DFT results

one CO2 molecule on free-standing monolayer h-BN with a ten-atom hole (two fused rings) whose 8 rim atoms each carry one H (the relaxed defect's two sides differ, and one is called the upper, at the transition state for passing through) was studied in r2SCAN+rVV10 (remark: within the noise), where its 6th highest normal-mode frequency of the guest in the harmonic, frozen-sheet approximation equals 92 1/cm, its 7th highest normal-mode frequency of the guest in the harmonic, frozen-sheet approximation equals 30 1/cm, its 8th highest normal-mode frequency of the guest in the harmonic, frozen-sheet approximation equals 22 1/cm and its imaginary vibrational frequency along the pathway with the membrane atoms frozen equals 65 1/cm.
one Xe atom on free-standing graphene with a six-atom hole (one ring) whose 6 rim atoms each carry one H (at the transition state for passing through) was studied in r2SCAN+rVV10, where its harmonic wavenumber ν̃ of the highest-frequency guest mode (rigid membrane) equals 159 1/cm and its 2nd highest guest harmonic frequency in the rigid-sheet approximation equals 150 1/cm.
Within r2SCAN+rVV10, one F atom on free-standing monovacancy (V_C) graphene (where it lands) is found to have a harmonic wavenumber ν̃ of the highest-frequency guest mode (rigid membrane) of 719 1/cm, a 2nd highest guest harmonic frequency in the rigid-sheet approximation of 311 1/cm and a 3rd highest harmonic normal-mode frequency of the guest with all host atoms frozen of 257 1/cm.
unsupported defect-free hexagonal BL SiO2 carrying a single sulfur atom (where it lands) was studied in r2SCAN+rVV10 (remark: within the noise), where its harmonic wavenumber ν̃ of the highest-frequency guest mode (rigid membrane) equals 42 1/cm, its 2nd highest guest harmonic frequency in the rigid-sheet approximation equals 20 1/cm and its 3rd highest harmonic normal-mode frequency of the guest with all host atoms frozen equals 16 1/cm.
one Cl atom on free-standing graphene with a six-atom hole (one ring) whose 6 rim atoms each carry one H (where it lands) was studied in r2SCAN+rVV10, where its harmonic wavenumber ν̃ of the highest-frequency guest mode (rigid membrane) equals 122 1/cm, its 2nd highest guest harmonic frequency in the rigid-sheet approximation equals 112 1/cm and its 3rd highest harmonic normal-mode frequency of the guest with all host atoms frozen equals 105 1/cm.
one Ne atom on free-standing monolayer h-BN with a six-atom hole (one ring) whose 6 rim atoms each carry one H (at the transition state for passing through) was studied in r2SCAN+rVV10, where its harmonic wavenumber ν̃ of the highest-frequency guest mode (rigid membrane) equals 236 1/cm and its 2nd highest guest harmonic frequency in the rigid-sheet approximation equals 226 1/cm.
one H2O molecule on free-standing graphene with a six-atom hole (one ring) whose 6 rim atoms each carry one H (at the transition state for passing through) was studied in r2SCAN+rVV10, where its 7th highest normal-mode frequency of the guest in the harmonic, frozen-sheet approximation equals 323 1/cm, its 8th highest normal-mode frequency of the guest in the harmonic, frozen-sheet approximation equals 247 1/cm and its imaginary vibrational frequency along the pathway with the membrane atoms frozen equals 148 1/cm.
Within r2SCAN+rVV10, one Ar atom on free-standing monolayer h-BN with a ten-atom hole (two fused rings) whose 8 rim atoms each carry one H (the relaxed defect's two sides differ, and one is called the upper, at the transition state for passing through) is found to have a harmonic wavenumber ν̃ of the highest-frequency guest mode (rigid membrane) of 142 1/cm and a 2nd highest guest harmonic frequency in the rigid-sheet approximation of 109 1/cm.
one He atom on free-standing graphene with a Stone-Wales defect (at the transition state for passing through) was studied in r2SCAN+rVV10, where its harmonic wavenumber ν̃ of the highest-frequency guest mode (rigid membrane) equals 1604 1/cm, its 2nd highest guest harmonic frequency in the rigid-sheet approximation equals 1347 1/cm and its imaginary vibrational frequency along the pathway with the membrane atoms frozen equals 777 1/cm.
Within r2SCAN+rVV10, one He atom on free-standing monolayer h-BN with a triangular nine-atom hole (six B and three N) whose 9 rim atoms each carry one H (at the transition state for passing through) (remark: within the noise) is found to have a 2nd highest guest harmonic frequency in the rigid-sheet approximation of 95 1/cm.
an isolated O atom on suspended monolayer h-BN with one B monovacancy (where it lands) was studied in r2SCAN+rVV10, where its harmonic wavenumber ν̃ of the highest-frequency guest mode (rigid membrane) equals 719 1/cm, its 2nd highest guest harmonic frequency in the rigid-sheet approximation equals 676 1/cm and its 3rd highest harmonic normal-mode frequency of the guest with all host atoms frozen equals 290 1/cm.
a single CO2 molecule on pristine free-standing 2D SiO2 (hexagonal bilayer) (at the transition state for passing through) was studied in r2SCAN+rVV10, where its 7th highest normal-mode frequency of the guest in the harmonic, frozen-sheet approximation equals 137 1/cm, its 8th highest normal-mode frequency of the guest in the harmonic, frozen-sheet approximation equals 121 1/cm and its imaginary vibrational frequency along the pathway with the membrane atoms frozen equals 109 1/cm.
an isolated B atom on suspended monolayer h-BN with one N monovacancy (the relaxed defect's two sides differ, and one is called the upper, where it lands from above) was studied in r2SCAN+rVV10, where its harmonic wavenumber ν̃ of the highest-frequency guest mode (rigid membrane) equals 1000 1/cm, its 2nd highest guest harmonic frequency in the rigid-sheet approximation equals 1000 1/cm and its 3rd highest harmonic normal-mode frequency of the guest with all host atoms frozen equals 494 1/cm.
a single Se atom on a pristine freestanding h-BN monolayer (where it lands) was studied in r2SCAN+rVV10 (remark: within the noise), where its 2nd highest guest harmonic frequency in the rigid-sheet approximation equals 76 1/cm and its 3rd highest harmonic normal-mode frequency of the guest with all host atoms frozen equals 74 1/cm.
Within r2SCAN+rVV10, one Br atom on free-standing monolayer h-BN with a divacancy (at the transition state for passing through) (remark: bonds of the sheet break open) is found to have a harmonic wavenumber ν̃ of the highest-frequency guest mode (rigid membrane) of 326 1/cm and a 2nd highest guest harmonic frequency in the rigid-sheet approximation of 279 1/cm.
Within r2SCAN+rVV10, one He atom on free-standing monolayer 1H-MoS2 with one Mo vacancy (at the transition state for passing through) is found to have a harmonic wavenumber ν̃ of the highest-frequency guest mode (rigid membrane) of 599 1/cm, a 2nd highest guest harmonic frequency in the rigid-sheet approximation of 589 1/cm and an imaginary vibrational frequency along the pathway with the membrane atoms frozen of 298 1/cm.
one H atom on free-standing monolayer h-BN with a four-atom hole (one N and its three neighbours) whose 6 rim atoms are replaced by O (at the transition state for passing through) was studied in r2SCAN+rVV10, where its harmonic wavenumber ν̃ of the highest-frequency guest mode (rigid membrane) equals 465 1/cm, its 2nd highest guest harmonic frequency in the rigid-sheet approximation equals 443 1/cm and its harmonic wavenumber of the guest with the sheet held still (3rd highest mode, negative if imaginary) equals -317 cm-1.
an isolated Si atom on suspended monolayer h-BN with one N monovacancy (the relaxed defect's two sides differ, and one is called the upper, at the transition state for passing through) was studied in r2SCAN+rVV10, where its harmonic wavenumber ν̃ of the highest-frequency guest mode (rigid membrane) equals 696 1/cm, its 2nd highest guest harmonic frequency in the rigid-sheet approximation equals 695 1/cm and its harmonic wavenumber of the guest with the sheet held still (3rd highest mode, negative if imaginary) equals -104 cm-1.
Within r2SCAN+rVV10, atomic Br (one atom) on free-standing graphene with a single-ring hexavacancy lined by 6 N atoms in place of its rim carbons (where it lands) (remark: within the noise) is found to have a harmonic wavenumber ν̃ of the highest-frequency guest mode (rigid membrane) of 72 1/cm, a 2nd highest guest harmonic frequency in the rigid-sheet approximation of 53 1/cm and a 3rd highest harmonic normal-mode frequency of the guest with all host atoms frozen of 18 1/cm.
a single Ne atom interacting with a perfect free-standing monolayer of 1H-WSe2 (at the transition state for passing through) was studied in r2SCAN+rVV10, where its harmonic wavenumber ν̃ of the highest-frequency guest mode (rigid membrane) equals 429 1/cm and its 2nd highest guest harmonic frequency in the rigid-sheet approximation equals 422 1/cm.
unsupported defect-free hexagonal BL SiO2 carrying a single nitrogen atom (where it lands) was studied in r2SCAN+rVV10 (remark: within the noise), where its harmonic wavenumber ν̃ of the highest-frequency guest mode (rigid membrane) equals 72 1/cm, its 2nd highest guest harmonic frequency in the rigid-sheet approximation equals 41 1/cm and its harmonic wavenumber of the guest with the sheet held still (3rd highest mode, negative if imaginary) equals -45 cm-1.
one Kr atom on free-standing graphene with a ten-atom hole (two fused rings) whose 8 rim atoms each carry one H (at the transition state for passing through) was studied in r2SCAN+rVV10, where its harmonic wavenumber ν̃ of the highest-frequency guest mode (rigid membrane) equals 123 1/cm.
one S atom on free-standing monovacancy (V_C) graphene (where it lands) was studied in r2SCAN+rVV10, where its harmonic wavenumber ν̃ of the highest-frequency guest mode (rigid membrane) equals 515 1/cm, its 2nd highest guest harmonic frequency in the rigid-sheet approximation equals 515 1/cm and its 3rd highest harmonic normal-mode frequency of the guest with all host atoms frozen equals 418 1/cm.
Within r2SCAN+rVV10, one Se atom on free-standing pristine hexagonal bilayer SiO2 (where it lands) (remark: within the noise) is found to have a harmonic wavenumber ν̃ of the highest-frequency guest mode (rigid membrane) of 37 1/cm, a 2nd highest guest harmonic frequency in the rigid-sheet approximation of 26 1/cm and a 3rd highest harmonic normal-mode frequency of the guest with all host atoms frozen of 19 1/cm.